Simulation summary

Crystal  System  Method  Remark  Thermochemical threshold energy at 0 K [eV]
gas-phase dissociative ionization e⁻ + MoEtCl4 → MoCl4 + C2H5⁺ + 2 e⁻  -  r2SCAN-D4//ωB97X-D3(BJ)  not checked against measurements  9.16
gas-phase dissociative ionization e⁻ + SiH3(CH2tBu) → SiH3⁺ + CH2tBu + 2 e⁻  -  ωB97M-V//ωB97X-D3(BJ)  not checked against measurements  11.65
the gas-phase dissociative electron attachment e⁻ + RhMe(CO)2 → Rh(CO)2⁻ + CH3  -  CCSD(T)//ωB97X-D3(BJ)  not checked against measurements  0.13
reaction MoF5(OH)(g) + e⁻ → MoF4(OH)⁻(g) + F(g)  -  CCSD(T)//ωB97X-D3(BJ)  not checked against measurements; some of this molecule's thresholds have a large triples correction  0.47
gas-phase EI fragmentation pathway SiClI2 + e⁻ → SiClI + I⁺ + 2e⁻  -  ωB97M-V//ωB97X-D3(BJ)  not checked against measurements  11.62
gas-phase dissociative electron attachment e⁻ + Cu(allyl)2 → Cu(allyl)⁻ (rearranged) + allyl  -  B2GP-PLYP-D3(BJ)//ωB97X-D3(BJ)  not checked against measurements  0.85
gas-phase ion-pair formation e⁻ + Ta(NEt)Cl3 → TaCl3⁻ + NEt⁺ (rearranged) + e⁻  -  PBE0-D3(BJ)//ωB97X-D3(BJ)  not checked against measurements; a ground state's spin is unsure  11.54
gas-phase dissociative electron attachment e⁻ + HfMe2 → HfMe⁻ + CH3  -  CCSD(T)//ωB97X-D3(BJ)  not checked against measurements; the spin-orbit correction may lower a closed shell slightly too much  2.93
gas-phase dissociative ionization e⁻ + InMe2(CF3) → InMe(CF3) + CH3⁺ + 2 e⁻  -  ωB97M-V//ωB97X-D3(BJ)  not checked against measurements  12.49
gas-phase dissociative electron attachment e⁻ + Mo(NtBu)F → Mo(NtBu)⁻ + F  -  ωB97M-V//ωB97X-D3(BJ)  not checked against measurements  5.40
the gas-phase ion-pair formation e⁻ + RuI3 → RuI2⁺ + I⁻ + e⁻  -  r2SCAN-D4//ωB97X-D3(BJ)  not checked against measurements; a ground state's spin is unsure  7.46
the gas-phase dissociative electron attachment e⁻ + SnMe(vinyl) → SnMe + C2H3⁻  -  B2GP-PLYP-D3(BJ)//ωB97X-D3(BJ)  not checked against measurements  2.22
neutral loss of OH on electron ionization of gaseous YH2(OH) (products: YH2⁺ + OH + 2 e⁻)  -  r2SCAN-D4//ωB97X-D3(BJ)  not checked against measurements  11.68
Nb(NH2)3⁻ + NH2 channel of dissociative attachment to Nb(NH2)4 in the gas phase  -  B2GP-PLYP-D3(BJ)//ωB97X-D3(BJ)  not checked against measurements; a ground state's spin is unsure  3.86
the gas-phase dissociative ionization e⁻ + Te(SiH3)Cl → TeCl + SiH3⁺ + 2 e⁻  -  ωB97M-V//ωB97X-D3(BJ)  not checked against measurements  10.49
neutral loss of NC4H8 on electron ionization of gaseous ZnCl(NC4H8) (products: ZnCl⁺ + NC4H8 + 2 e⁻)  ligand: pyrrolidino  PBE0-D3(BJ)//ωB97X-D3(BJ)  not checked against measurements  11.61
the gas-phase ion-pair formation e⁻ + SiCl3I → SiCl2I⁺ + Cl⁻ + e⁻  -  ωB97M-V//ωB97X-D3(BJ)  not checked against measurements  8.55
the gas-phase dissociative electron attachment e⁻ + Ti(O)H2 → Ti(O)H⁻ + H  -  PBE0-D3(BJ)//ωB97X-D3(BJ)  not checked against measurements  1.32
the gas-phase ion-pair formation e⁻ + BMe3(OH2) → BMe2(OH2)⁺ + CH3⁻ + e⁻  -  r2SCAN-D4//ωB97X-D3(BJ)  not checked against measurements  8.78
gas-phase dissociative ionization e⁻ + Ta(NtBu) → Ta + NtBu⁺ (rearranged) + 2 e⁻  -  B2GP-PLYP-D3(BJ)//ωB97X-D3(BJ)  not checked against measurements; an atom's spin-orbit lowering may be too small  12.04
the gas-phase dissociative electron attachment e⁻ + HfCl3(OCH2CF3) → HfCl2(OCH2CF3) + Cl⁻  -  r2SCAN-D4//ωB97X-D3(BJ)  not checked against measurements  1.70
gas-phase dissociative ionization e⁻ + GeCl2(NCMe) → GeCl2 + MeCN⁺ + 2 e⁻  NCMe: acetonitrile  r2SCAN-D4//ωB97X-D3(BJ)  not checked against measurements  12.16
gas-phase EI fragmentation pathway MgI(NH2) + e⁻ → Mg(NH2) + I⁺ + 2e⁻  -  PBE0-D3(BJ)//ωB97X-D3(BJ)  not checked against measurements  13.81
the gas-phase dissociative electron attachment e⁻ + NH2I → NH2⁻ + I  -  r2SCAN-D4//ωB97X-D3(BJ)  not checked against measurements  1.17
gas-phase ion-pair formation e⁻ + PH2(iPr) → PH2⁻ + iPr⁺ + e⁻  -  ωB97M-V//ωB97X-D3(BJ)  not checked against measurements  8.86
gas-phase dissociative electron attachment e⁻ + Fe(C4H6)(CO) → Fe(CO)⁻ + 1,3-C4H6  ligand: butadiene  B2GP-PLYP-D3(BJ)//ωB97X-D3(BJ)  not checked against measurements  1.55
gas-phase dissociative electron attachment e⁻ + InMeEt → InEt + CH3⁻  -  ωB97M-V//ωB97X-D3(BJ)  not checked against measurements  1.12
gas-phase ion-pair formation e⁻ + Me-amd → CH3NC(CH3)N⁺ (rearranged) + CH3⁻ + e⁻  parent molecule: the neutral radical of the N,N'-dimethylacetamidinato ligand  ωB97M-V//ωB97X-D3(BJ)  not checked against measurements  9.76
gas-phase dissociative ionization e⁻ + GaMeI2 → GaI2 + CH3⁺ + 2 e⁻  -  r2SCAN-D4//ωB97X-D3(BJ)  not checked against measurements  12.87
reaction BFI2(g) + e⁻ → BFI(g) + I⁻(g)  -  r2SCAN-D4//ωB97X-D3(BJ)  not checked against measurements  0.28
gas-phase dissociative ionization e⁻ + ScH(OMe)2 → ScH(OMe)⁺ + OCH3 + 2 e⁻  -  ωB97M-V//ωB97X-D3(BJ)  not checked against measurements  11.06
gas-phase dissociative electron attachment e⁻ + TiCl(OMe)3 → TiCl(OMe)2 + OCH3⁻  -  r2SCAN-D4//ωB97X-D3(BJ)  not checked against measurements  2.70